Calculated properties

PBEsol on HSE06 geometries gives the H-vacancy pair (H$_\text{i}$–v$_\text{N}$) in c-BN (charge +1, spin 1/2, about C3v symmetry, nucleus: B with 4 N at 1.56 Å, 3.12 Å from the atom with the most spin, mean of 3 alike) a ¹¹B Fermi contact term A$_{iso}$ of 5.37 MHz, a b(¹¹B) (A∥ = a + 2b) of 0.66 MHz, a ¹¹B nuclear quadrupole coupling eQV_zz/h of 0.19 MHz and a N↑ − N↓ in the atom's Voronoi cell of 0.006 electrons.